Calculated properties

[BEEF-vdW] O10RhSi4 (#130): energy of formation = -2.25 eV per atom
[revTPSS] BHf4N4Ti (#87): energy of formation = -1.64 eV per atom
[GGA-PBEsol] CaMn2NP (#63): energy of formation = -0.93 eV per atom
[GGA-PBEsol] In4AlP4As (R3m): energy of formation = -0.25 eV per atom
[GGA-PBEsol] AsAu5S4 (#2): energy of formation = 0.05 eV per atom
[rVV10] C7H4BrNS (#4): energy of formation = -0.02 eV per atom
[SevenNet-l3i5 (machine-learned potential)] Al5Ni2Ti (#8): energy of formation = -0.41 eV per atom
[MACE-MPA-0 (machine-learned potential)] NaAuSe2 (C2/m): energy of formation = -0.53 eV per atom
[HSE] AlP5Y4 (#87) (remark: doubtful: it includes the strain energy of another functional's geometry): energy of formation = -1.45 eV per atom
[LDA] MgSiZn (#194): energy of formation = -0.03 eV per atom
[PET-OMAD-S+D3(BJ) (machine-learned potential)] HfMg2N4Zr (#10): energy of formation = -1.68 eV per atom
[PBEsol+D3] S3Sb4Se2 (#15) (remark: doubtful: it includes the strain energy of another functional's geometry): energy of formation = -0.12 eV per atom
[LDA] Ge6PbSi5 (#156) (remark: doubtful: it includes the strain energy of another functional's geometry): energy of formation = 0.12 eV per atom
[GGA-PBEsol] NiGe3S4 (Pmmm): energy of formation = -0.22 eV per atom
[GGA-PBEsol] Co5Pt (#189): energy of formation = -0.04 eV per atom
[MACE-MPA-0 (machine-learned potential)] HfIr2Sc (#131): energy of formation = -0.99 eV per atom